Within the study of doping limits (r2SCAN, against HSE06's band edges), GaHg2AgTe4 [I-42m] is found to have a n-type doping limit below the conduction-band bottom of -0.25 eV, a p-type doping limit above the valence-band top of 0.15 eV and a higher doping limit of 0.15 eV. ZnCaO2 [Pnma] was studied in the study of doping limits (r2SCAN, against HSE06's band edges), where its n-type doping limit below the conduction-band bottom equals 0.26 eV and its p-type doping limit above the valence-band top equals 0.67 eV. Within the study of doping limits (r2SCAN+rVV10, against HSE06's band edges), HgRb2GeTe4 [I-42m] is found to have a n-type doping limit below the conduction-band bottom of -0.39 eV. InYS3 [P2_12_12_1] was studied in the study of doping limits (r2SCAN, against HSE06's band edges), where its n-type doping limit below the conduction-band bottom equals 0.37 eV. Within the study of doping limits (r2SCAN+rVV10, against HSE06's band edges), HoH2I [R-3m] is found to have a n-type doping limit below the conduction-band bottom of -0.24 eV and a p-type doping limit above the valence-band top of 0.54 eV. α-zinc pyrovanadate was studied in the study of doping limits (r2SCAN, against HSE06's band edges), where its n-type doping limit below the conduction-band bottom equals -0.03 eV and its p-type doping limit above the valence-band top equals 1.47 eV. Within the study of doping limits (r2SCAN, against HSE06's band edges), SnNb2O6 (tin niobate) [C2/c] is found to have a n-type doping limit below the conduction-band bottom of 0.32 eV. Mg3CdTe4 [P-43m] was studied in the study of doping limits (r2SCAN+rVV10, against HSE06's band edges), where its n-type doping limit below the conduction-band bottom equals 0.16 eV. Within the study of doping limits (r2SCAN+rVV10, against HSE06's band edges), In2TeSe2 [Cc] is found to have a n-type doping limit below the conduction-band bottom of -0.45 eV. Er2BaTe4 [Pnma] was studied in the study of doping limits (r2SCAN+rVV10, against HSE06's band edges), where its n-type doping limit below the conduction-band bottom equals -0.92 eV and its p-type doping limit above the valence-band top equals -0.63 eV. Within the study of doping limits (r2SCAN, against HSE06's band edges), Zn3Rb2GeP4 [C222] is found to have a n-type doping limit below the conduction-band bottom of 0.12 eV and a p-type doping limit above the valence-band top of 0.06 eV. Within the study of doping limits (r2SCAN+rVV10, against HSE06's band edges), SnLi2Se3 [Cc] is found to have a n-type doping limit below the conduction-band bottom of -0.02 eV. Within the study of doping limits (r2SCAN, against HSE06's band edges), chalcopyrite CuGaTe2 [I-42d] is found to have a n-type doping limit below the conduction-band bottom of 0.62 eV, a p-type doping limit above the valence-band top of -0.37 eV and a lower doping limit of -0.37 eV. Within the study of doping limits (r2SCAN, against HSE06's band edges), TaBaRbS4 [Pnma] is found to have a n-type doping limit below the conduction-band bottom of 0.90 eV and a p-type doping limit above the valence-band top of 0.59 eV. CdBe4Te5 [I-4m2] was studied in the study of doping limits (r2SCAN+rVV10, against HSE06's band edges), where its n-type doping limit below the conduction-band bottom equals 1.002 eV and its p-type doping limit above the valence-band top equals -0.83 eV. SnHf3O8 [P2] was studied in the study of doping limits (r2SCAN, against HSE06's band edges), where its n-type doping limit below the conduction-band bottom equals 0.82 eV and its p-type doping limit above the valence-band top equals 1.14 eV.